r2SCAN+rVV10 predicts that the reaction MoCl5 → MoCl4* + Cl* at a full inhibitor layer of butylphosphonic acid (bound by BuPO3H2 → PC4H10O3* + ½ H2; 5.6 per nm²), less one molecule per cell, on bare TiN(100) (1.78 nm² cell) (remark: an unconfirmed saddle) has a Bader charge of the reacting Ti atom at the transition state of 1.90 e, a Bader charge of the reacting Mo atom at the transition state of 1.77 e and a Bader charge of the reacting Cl atom at the transition state of -0.75 e.